DFT results

formula & functional & result \\
\hline
cubic Rb2Te(111)/hexagonal Ba4Ta2O9(0001) interface & r²SCAN+rVV10 & work of separation (WoS) 0.817 J/m2; minimum distance across the interface d_min 2.64 Å; interfacial dipole energy -0.0328 eV \\
P63mc CdS(10-10) on Fm-3m SrF2(111) & r²SCAN+rVV10 & work of separation (WoS) 0.563 J/m2; minimum distance across the interface d_min 2.33 Å; interfacial dipole energy 0.928 eV \\
monoclinic Ga2O3(100) on monoclinic Ga4GeO8(001) & r²SCAN+rVV10 with HSE06 band edges & valence band offset Ev(Ga2O3) − Ev(Ga4GeO8) -0.176 eV; conduction band offset Ec(Ga2O3) − Ec(Ga4GeO8) -0.256 eV \\
Fm-3m NaCl(100) on I4/mmm K2HgO2(001) & r²SCAN+rVV10 with HSE06 band edges & valence band offset Ev(NaCl) − Ev(K2HgO2) -1.66 eV; conduction band offset Ec(NaCl) − Ec(K2HgO2) 1.74 eV \\